Simulation summary

β-silicon nitride, carbon dopant on a nitrogen site, 1 × 10²⁰ cm⁻³ uncharged defects at 2c N sites (on the C_3 axis), each with 1 unpaired electron, orientation-averaged | r²SCAN + T-matrix and Boltzmann transport (remark: this method missed its lab check; leaves out scattering by the defect's spin or reorientation; this method makes the pure crystal's conductivity far too high) | lattice thermal conductivity at 200 K: 309 W/(m K) | lattice thermal conductivity at 400 K: 124 W/(m K) | lattice thermal conductivity at 600 K: 75.7 W/(m K)
gas-phase dissociative ionization e⁻ + Ti(NHMe)(OMe)3 → Ti(NHMe)(OMe)2⁺ + OCH3 + 2 e⁻ | ωB97M-V//ωB97X-D3(BJ) (remark: not checked against measurements) | thermochemical threshold energy at 0 K: 10.33 eV
initially bare Pt(111), after adsorbing 22.5 H per nm², 0.80 nm² cell | r²SCAN+rVV10 (remark: a rebuilt layer, which a real surface needn't reach; r2SCAN+rVV10's magnetism here may be an artefact) | mean Bader charge before the modification (lifted surface Pt bonded to 6 H of the added atoms): -0.06 e | mean Bader charge after the modification (lifted surface Pt bonded to 6 H of the added atoms): 0.22 e | mean length of the intact back bonds to Pt before the modification (lifted surface Pt bonded to 6 H of the added atoms): 2.775 Å | mean length of the intact back bonds to Pt after the modification (lifted surface Pt bonded to 6 H of the added atoms): 2.817 Å
hydroxylated tetragonal SrTiO3(001), SrO-ended, with 3.3 OH that bridge two Sr and 3.3 lattice OH per nm², etch step *Sr + *OH + HF(g) → *Sr-F + H2O(g) (HF turning OH into H2O, with its F going to Sr), 1.21 nm² supercell | rev-vdW-DF2//r²SCAN+rVV10 (remark: not checked against measurements; a better way to the gas may need less; no saddle was found; the surface is metastable, as it has a lower form) | overall barrier (largest rise from any state to a later one, desorption included): 1.23 eV
aqueous conversion of [Ni(NH2O)(H2O)5]⁺ (octahedral, triplet, ligand bound by 1 amine N) to [Ni(NH2OH)(OH)(H2O)4]⁺ (octahedral, triplet, ligand bound by 1 O on N, protonated at amine N), balanced by liquid water; ligand, in any protonation state: hydroxylamine | ωB97M-V/SMD//B3LYP-D4 with no outer waters (remark: not checked against measurements) | standard Gibbs energy change at 25 °C: -6.1 kJ/mol
gaseous MgS, name: magnesium monosulfide | ωB97M-V without VV10//ωB97X-D3(BJ) (remark: not checked against measurements) | mean static electronic polarizability: 11.3 Å³
La-doped rutile TiO2 with 2 La replacing Ti and 1 O vacancy per 8 formula units, minimum-energy arrangement among those tried, (001) film, biaxial in-plane strain = +2%, P1, ideal rutile coordinate system with a ≤ b | r²SCAN+rVV10 (remark: not checked against measurements; the rutile cell is partly reconstructed; undoped rutile TiO2 comes out much too soft; includes local shifts around the defects) | mean polar displacement of Ti along a: 0.033 Å | mean polar displacement of Ti along b: 0.036 Å | mean polar displacement of Ti along c: 0.036 Å | ionic polarization from formal charges: 6.5 μC/cm²
gaseous Pt(iPr-amd)2, iPr-amd: N,N'-diisopropylacetamidinato | PBE0-D3(BJ) | shortest Pt-N distance (centre to ligand): 2.031 Å | longest Pt-N distance (centre to ligand): 2.062 Å | intrinsic atomic orbital charge on the central Pt: 0.61 e | Bader charge on the central Pt: 0.71 e
O vacancy near the interface of orthorhombic Hf0.5Zr0.5O2(100) on amorphous SiO2, o-Hf0.5Zr0.5O2, 4.5 Å from interface 1, 2×Hf + 1×Zr coordination | HISS (remark: one site in one model; the same calculation in HSE06 missed its lab check) | transition level above valence band of orthorhombic Hf0.5Zr0.5O2 (+2/+1): 4.67 eV | transition level above valence band of orthorhombic Hf0.5Zr0.5O2 (+1/0): 4.87 eV
gas-phase reaction SiH3(NHiPr) → SiH4 + HN=CMe2 | CCSD(T)//PBE0-D3(BJ) (remark: not checked against measurements) | reaction enthalpy at 298 K: 118.9 kJ/mol
a-Ga-Zn-O (Ga:Zn = 1:1) containing an H_i defect, q = +1, hydroxyl site: O coordinated by Ga (1.85 Å), Ga (1.88 Å), next O 1.52 Å away from H | r²SCAN (remark: a learned potential made the glass; this method's wavenumbers just missed their lab check) | harmonic O-H stretch wavenumber: 2518 cm-1 | O-H bond length: 1.028 Å | Bader charge of H: 0.64 e
gas-phase reaction [Y(OiPr)3]2 → 2 Y(OiPr)3 | a collision-limit estimate on PBE0-D3(BJ) (remark: not checked against measurements) | log10 of an upper bound on the high-pressure rate constant in s⁻¹ (200 °C): -7.5 | log10 of an upper bound on the high-pressure rate constant in s⁻¹ (300 °C): -2.1 | log10 of an upper bound on the high-pressure rate constant in s⁻¹ (400 °C): 1.7